Computed values

We ran r2SCAN on the (11-1) surface of Ir7WN16 (space group P1) and found that its specific surface energy is 1.71 J/m².

We ran the study of doping limits (r2SCAN, against HSE06's band edges) on monoclinic K2O7Si2Zr (space group P21/c, monoclinic) and found that its n-type dopability limit below the conduction-band minimum (CBM) is 1.08 eV.